DFT results

| crystal | symmetry | case | method | result |
|---|---|---|---|---|
| MnFe₃Si₄ | R3 | - | DFT-r2SCAN | formation energy per atom -0.3 eV per atom |
| Fe₂CoAs | F4̄3m | - | DFT-r2SCAN | atomic volume 12 Å3/atom |
| YBi3(AsO4)4 | P-4 | - | r2SCAN+rVV10 | stabilisation energy of the self-trapped hole relative to the delocalised hole 0.17 eV; hole polaron level above the VBM 1.03 eV |
| WTeSe | R3m | - | r2SCAN+rVV10 | formation energy per atom -0.3 eV per atom |
| Li₂FeAlO₄ | C222₁ | neutral O vacancy, O-rich conditions | r2SCAN+U | E_f 5.5 eV |
| (101) LaMg₂Zn₄ surface | I4/mmm | - | the study of adsorption in HSE06+D4 (starting from r2SCAN's structures) | energy of adsorption of OH from the D4-corrected HSE06 hybrid functional -1.66 eV; HSE06-D4 Ead of Cl -2.33 eV; HSE06-D4 adsorption energy of Cl relative to that of OH -0.67 eV |
| YMg₃(AsO₄)(SO₄)₃ | P4̄m2 | - | DFT-r2SCAN | decomposition energy ΔEd (compound minus competing phases) 77 meV per atom |
| PtAg2F | R-3m | - | DFT-r2SCAN | atomic volume 15 Å3/atom |
| Cr₂MoO₆ | P4̄2₁m | - | r2SCAN+U | atomic volume 10 Å3/atom |
| Mg₄Se₃S | P4̄3m | - | DFT-r2SCAN | electronic dielectric permittivity εel (r2SCAN meta-GGA) 4.13 |
| orthorhombic strontium stannate | Pnma | - | DFT-HSE06 | net magnetization 0.0 μB per atom |
| KBa₂PCl₂ | P3̄m1 | - | G0W0 from r2SCAN | calculated Eg^G₀W₀ 2.70 eV |